Calculated properties

Compound & Symmetry & Case & Method & Remark & Result \\
\hline
Au$_3$C$_6$N$_6$PdRb & P312 & lattice fixed to that of KPdAu$_3$C$_6$N$_6$ & r²SCAN & doubtful: the average over energy may be far from the value at the Fermi level itself, and can even change the other way & N(E) within ~0.4 eV of E$_F$ 0.330 states/eV per atom \\
Hg$_3$Mg$_2$S$_7$Zn$_2$ & R3m & - & SevenNet-0 (machine-learned potential) & - & G$_{Hill}$ 17.34 GPa; Young's modulus (Voigt–Reuss–Hill average) 46.93 GPa; elastic stiffness constant C$_{11}$ 80.27 GPa; elastic stiffness constant C$_{12}$ 40.96 GPa; elastic stiffness constant C$_{13}$ 36.34 GPa; elastic stiffness constant C$_{33}$ 92.63 GPa \\
AsBrSr$_2$ & R$\bar{3}$m & - & LDA & doubtful: it includes the strain energy of another functional's geometry & ΔH$_f$ -1.71 eV per atom \\
InSb & Cmcm & applied [010]–[100] shear of +1.5% & r²SCAN & - & N(E) within ~0.4 eV of E$_F$ 0.379 states/eV per atom; shear stress 0.343 GPa \\
MoNb$_2$O$_8$ & C2/m & - & r²SCAN & - & cell parameter a 20.67 Å; b-axis lattice constant 3.795 Å; cell length c 3.876 Å; ρ 4.476 g/cm^3; average nearest-neighbor distance 1.882 Å; cell angle beta (conventional cell) 90.31 degrees \\
Al$_4$Se$_3$Te$_3$ & Cm & lattice fixed to that of Al$_4$Te$_3$S$_3$ & HSE06 & - & average nearest-neighbor distance 2.445 Å; average distance from the Se site to its 3 nearest neighbors 2.410 Å \\
Ga$_4$S$_3$Se & P1 & - & GW (G0W0@r2SCAN) & - & calculated E$_g$ 2.70 eV \\
C$_4$H$_6$I$_2$N$_2$Zn & Cmcm & P = 4 GPa & RS-DDH & - & calculated minimum direct band gap 5.766 eV \\
Cd$_2$N$_3$Ta & C2/m & - & r²SCAN & - & cell volume per atom 12.6 Å³/atom \\
ordered In0.75Al0.125Ga0.125P & Amm2 & - & HSE06 & - & calculated minimum direct band gap 1.807 eV \\
Cr$_2$MnV$_5$ & I4/mmm & - & r²SCAN & doubtful: a missing or small moment may come from starting with too little spin, or none & cell volume per atom 12.2 Å³/atom \\
Ca$_2$GaNbO$_6$ & I4/m & - & DD-r2SCANH & - & calculated minimum direct band gap 6.059 eV \\